Ti3FeS6 (space group P-31c), neutral Fe-on-Ti antisite (site 2 of 2), cell size N_atoms = 40 by DFT-PBEsol -> electronic density of states near the Fermi level (within about 0.4 eV) 0.726 states/eV per atom, spin polarisation near the Fermi level 7.14 %, net spin magnetic moment per cell 5.047 μ_B, max. atomic spin moment ms 1.527 μ_B
TaSnSe2 (space group P63/mmc) by DFT-PBEsol (remark: doubtful) -> electronic density of states near the Fermi level (within about 0.4 eV) 0.383 states/eV per atom
Y2RhNi3Ga4 (space group C222), Co substituting for Ni (4-fold site), 1 in 9 by DFT-HSE06 -> electronic density of states near the Fermi level (within about 0.4 eV) 0.435 states/eV per atom
CaSc2Cu9 (space group C2/m), neutral Sc vacancy defect, cell size N_atoms = 36 by DFT (LDA) (remark: doubtful: the k-mesh, or the interpolation on it, may be too coarse) -> electronic density of states near the Fermi level (within about 0.4 eV) 0.583 states/eV per atom
Ta2Ru3Pd3 (space group Pmmm), In substituting for Pd (next to 2 Pd, 6 Ru and 4 Ta), 1 in 12 by DFT-PBEsol -> electronic density of states near the Fermi level (within about 0.4 eV) 0.682 states/eV per atom
Ca6NbO8 (space group I4/mmm) by DFT-PBEsol -> electronic density of states near the Fermi level (within about 0.4 eV) 0.371 states/eV per atom
Y3PtAl3Si2 (space group P-62m), neutral Y-on-Al antisite, cell size N_atoms = 27 by optB88-vdW -> electronic density of states near the Fermi level (within about 0.4 eV) 0.428 states/eV per atom
TaNbC (space group P3m1) by DFT-PBEsol -> electronic density of states near the Fermi level (within about 0.4 eV) 0.374 states/eV per atom
Zr5Zn2Sn (space group Fmmm) by DFT-PBEsol -> electronic density of states near the Fermi level (within about 0.4 eV) 1.336 states/eV per atom
MnAu2Al (space group P4/mmm), Re substituting for Mn, 1 in 8 by TM (remark: not the ground state) -> electronic density of states near the Fermi level (within about 0.4 eV) 0.510 states/eV per atom, spin polarisation near the Fermi level -29.47 %, net spin magnetic moment per cell 26.82 μ_B, max. atomic spin moment ms 3.905 μ_B
Ca3PtZn8 (space group R-3m), Cu substitutional on Zn (6-fold site), 1 of 32 replaced by HISS -> electronic density of states near the Fermi level (within about 0.4 eV) 0.347 states/eV per atom
PtPd5As (space group P4/mmm), neutral As-on-Pd antisite (12-fold site), 28-atom cell by DFT-HSE06 -> electronic density of states near the Fermi level (within about 0.4 eV) 0.412 states/eV per atom
SnGe7 (space group R3) by GFN1-xTB (tight binding) -> electronic density of states near the Fermi level (within about 0.4 eV) 0.321 states/eV per atom
Ba8Sr6Ir (space group R-3), K substituting for Ba (12-fold site), 1 in 16 by OFR2 -> electronic density of states near the Fermi level (within about 0.4 eV) 1.308 states/eV per atom
PtTe (space group R-3m) by r2SCAN+rVV10+SOC -> electronic density of states near the Fermi level (within about 0.4 eV) 0.429 states/eV per atom
La3Rh2Ag2Ge4 (space group Immm), Pt substitutional on Ag, 1 of 6 replaced by rVV10 -> electronic density of states near the Fermi level (within about 0.4 eV) 0.648 states/eV per atom
Ca3Ir2B (space group C2/c), neutral Ca vacancy defect (3-fold site), cell size N_atoms = 24 by DFT (LDA) -> electronic density of states near the Fermi level (within about 0.4 eV) 0.402 states/eV per atom
Ca3La3Sn4 (space group Amm2) by BEEF-vdW -> electronic density of states near the Fermi level (within about 0.4 eV) 0.658 states/eV per atom
MgNi2P2 (space group I4/mmm) by DFT-HSE06 -> electronic density of states near the Fermi level (within about 0.4 eV) 0.301 states/eV per atom
MgRu4FeGa2 (space group P4/mmm), Al substitutional on Ga (14-fold site), 1 of 8 replaced by DFT-PBEsol (remark: not the ground state) -> electronic density of states near the Fermi level (within about 0.4 eV) 0.834 states/eV per atom, spin polarisation near the Fermi level 8.02 %, net spin magnetic moment per cell 9.248 μ_B, max. atomic spin moment ms 2.348 μ_B
YPtP (space group P-6m2), Sc substitutional on Y, 1 of 12 replaced by DFT-PBEsol -> electronic density of states near the Fermi level (within about 0.4 eV) 0.396 states/eV per atom
Sc4Rh7Ge6 (space group Im-3m), Bi substitutional on Ge, 16.7% Bi doping by DFT (LDA) -> electronic density of states near the Fermi level (within about 0.4 eV) 0.420 states/eV per atom
Ba2SrCa (space group P4mm), Mg substitutional on Ba (next to 8 Ba, 4 Ca and 2 Sr), 1 of 16 replaced by DFT-PBEsol -> electronic density of states near the Fermi level (within about 0.4 eV) 1.404 states/eV per atom
YAu2Al2 (space group I4/mmm), neutral Y vacancy defect, cell size N_atoms = 25 by DFT-PBEsol -> electronic density of states near the Fermi level (within about 0.4 eV) 0.493 states/eV per atom